First-principles data

HSE06 run on (001)Si/SiO2 structure (model no. 3), Si atom (bonded to 1 H at 1.59 Å and 3 Si at 2.33 to 2.34 Å; bonded to the added H; 8.6 Å into the Si from the interface) at interstitial H (charge +1; 8.3 Å into the Si from the interface) in a stack (remark: one small model of the interface) finished: Si IAO charge (ground state) = 0.23 e
HSE06 run on SiO2 on strain-free, (001)-oriented Si0.75Ge0.25, Si atom (bonded to 4 O at 1.61 to 1.64 Å; 1.4 Å into the amorphous SiO2 from the interface) in a stack (remark: one small model of the interface; the alloy is an ordered stand-in) finished: Si IAO charge (ground state) = 1.80 e
HSE06 run on model 2 of SiO2 on polar 4H-SiC surfaces, Si atom (bonded to 4 C at 1.85 to 1.88 Å; 1.8 Å from the defect's centre; 1.4 Å into the 4H-SiC from the interface at the C face (000-1) of 4H-SiC) at a C dangling bond (backed by three Si) (charge 0; spin moment 1 μB; 1.0 Å into the 4H-SiC from the interface at the C face (000-1) of 4H-SiC) in a stack (remark: one small model of the interface) finished: Si IAO charge (ground state) = 1.06 e
HSE06 run on HfO2/SiO2 on Si(001) (model 2), Si atom (bonded to 1 H at 1.49 Å and 3 Si at 2.32 to 2.37 Å; 0.7 Å into the Si from the Si/SiO2 interface at the channel's upper face) in a stack (remark: one small model of the interface) finished: Si IAO charge (ground state) = 0.07 e